Calculated properties

Crystal & Space group & System & Theory & Remark & Result \\
\hline
O₆Se₂Sn & Pa-3 & +1.5% uniaxial strain along [001], other dimensions held & r²SCAN & - & mean distance to the nearest neighbour 1.751 Å; shortest distance from O to its first shell of neighbours 1.713 Å; longest distance from O to its first shell of neighbours 1.714 Å \\
strontium hafnate & Pm-3m & on the lattice of SrTiO3 & GGA-PBE & - & mean distance to the nearest neighbour 2.134 Å; mean distance from the Hf site to its 6 nearest neighbours 1.971 Å \\
MgP₂S₆Zr & - & 2D form, on the lattice of MgP2TiS6 & GGA-PBE & - & mean distance to the nearest neighbour 2.190 Å; height between the outermost atoms 3.230 Å; mean distance from the Zr site to its 6 nearest neighbours 2.617 Å \\
H₄Na₂NiO₁₀Se₂ & P-1 & +2% biaxial strain in the (100) plane, other dimensions held & GGA-PBE & - & mean distance to the nearest neighbour 1.562 Å; shortest distance from Se to its first shell of neighbours 1.655 Å; longest distance from Se to its first shell of neighbours 1.705 Å \\
O₆Si₂Zr & C222 & on the lattice of GeSi2O6 & r²SCAN & - & mean distance to the nearest neighbour 1.624 Å; mean distance from the Zr site to its 4 nearest neighbours 1.935 Å \\
Hf₃N₅Zr₂ & C2/m & -3% uniaxial strain along [100], other dimensions held & r²SCAN & - & mean distance to the nearest neighbour 2.224 Å; shortest distance from N to its first shell of neighbours 2.203 Å; longest distance from N to its first shell of neighbours 2.334 Å \\
C₇Ge & P-6m2 & on the lattice of SiC7 & PBE+D3(BJ) & - & mean distance to the nearest neighbour 1.535 Å; mean distance from the Ge site to its 3 nearest neighbours 1.535 Å \\
Pt₃S₂Se₆Ta & Pm & +2% biaxial strain in the (010) plane, other dimensions held & PBE+D3(BJ) & - & mean distance to the nearest neighbour 2.464 Å; shortest distance from Se to its first shell of neighbours 2.484 Å; longest distance from Se to its first shell of neighbours 3.164 Å \\
HfSc3N4 & Pm-3m & +3% uniaxial strain along [001], other dimensions held & GGA-PBE & - & mean distance to the nearest neighbour 2.256 Å; shortest distance from Hf to its first shell of neighbours 2.256 Å; longest distance from Hf to its first shell of neighbours 2.324 Å \\
Ag₄AlGaLa₂ & R-3m & on the lattice of La2Ag4PbGa & LDA & - & mean distance to the nearest neighbour 2.951 Å; mean distance from the Al site to its 14 nearest neighbours 3.224 Å \\
Mo₃SeTe₇W & - & 2D form, +1% biaxial strain in its plane & GGA-PBEsol & - & mean distance to the nearest neighbour 2.696 Å; height between the outermost atoms 10.59 Å; shortest distance from Mo to its first shell of neighbours 2.604 Å; longest distance from Mo to its first shell of neighbours 2.942 Å \\
Nb₃Si & I-4 & -2.25% biaxial strain in the (001) plane, other dimensions held & GGA-PBE & - & mean distance to the nearest neighbour 2.564 Å; shortest distance from Si to its first shell of neighbours 2.577 Å; longest distance from Si to its first shell of neighbours 3.131 Å \\
O₃TiY & Pm-3m & on the lattice of YAlO3 & r²SCAN & - & mean distance to the nearest neighbour 1.993 Å; mean distance from the Ti site to its 6 nearest neighbours 1.841 Å \\
beta-Ga2O3 & C2/m & +2% biaxial strain in the (100) plane, other dimensions held & GGA-PBEsol & - & mean distance to the nearest neighbour 1.887 Å; shortest distance from Ga to its first shell of neighbours 1.860 Å; longest distance from Ga to its first shell of neighbours 2.129 Å \\
La₂P₃Rb₃ & R-3m & on the lattice of Rb3Y2P3 & GGA-PBEsol & - & mean distance to the nearest neighbour 3.021 Å; mean distance from the La site to its 3 nearest neighbours 2.703 Å \\
Ba₂CaO₆Te & I4/m & - & LDA & doubtful & mean distance to the nearest neighbour 2.136 Å; lattice constant c 8.315 Å; mean distance from the Te site to its 6 nearest neighbours 1.927 Å \\